Na₆BiH₂Br (#225)
functional: r²SCAN+rVV10
formation energy: -0.65 eV per atom

Tl₂PbZrSe₄ (#15)
functional: r2SCAN
formation energy: -0.98 eV per atom

Tl₂CO₃·H₂O (#5)
functional: r2SCAN
formation energy: -1.13 eV per atom

Ag₇O₄ (#166)
functional: r2SCAN
formation energy: -0.06 eV per atom

LiSiB (F-43m)
functional: HSE06
formation energy: -0.17 eV per atom

CsCuF5 (Immm)
functional: r2SCAN
formation energy: -1.90 eV per atom

KBeP (#194)
functional: PBE
formation energy: -0.45 eV per atom

GdNiSb (#194)
functional: PBE
formation energy: -0.83 eV per atom

LiAsO₂ (#14)
functional: r2SCAN
formation energy: -1.71 eV per atom

Ba₂ZrSnO₆ (#123)
functional: HSEsol
formation energy: -2.96 eV per atom

RbLaTa2O7 (P312), no spin
functional: HSE06
formation energy: -2.90 eV per atom

TiAsSe (#71)
functional: r²SCAN+rVV10
formation energy: -1.02 eV per atom

Na₃Sr₉P₇ (#174)
functional: r2SCAN
formation energy: -1.11 eV per atom

TaReB (#189), spin-paired calculation
functional: PBE
formation energy: -0.54 eV per atom

TlMoF₆ (#12)
functional: r²SCAN+U
formation energy: -2.55 eV per atom

CrFeNi2 (P42/mmc)
functional: r2SCAN
formation energy: 0.00 eV per atom

SnGeS₂ (#26)
functional: r²SCAN+rVV10
formation energy: -0.39 eV per atom

Ti3Nb2Ge3 (P63/mcm)
functional: r2SCAN
formation energy: -0.64 eV per atom

Y₂SnSe₅ (#38)
functional: r²SCAN+rVV10
formation energy: -1.39 eV per atom

LaRh (#221)
functional: r2SCAN
formation energy: -0.66 eV per atom
measured: LaRh (Cmcm): formation enthalpy -113 kJ/mol (298 K, high temperature calorimetry)

LiAuTe₄ (#13)
functional: r²SCAN+rVV10
formation energy: -0.30 eV per atom

ZnAl2SiP4 (I-4)
functional: r2SCAN
formation energy: -0.56 eV per atom

Gd(OH)S·H₂O (#8)
functional: r²SCAN+rVV10
formation energy: -1.72 eV per atom

Mn₂O(PO₄) (#141)
functional: PBE
formation energy: -1.84 eV per atom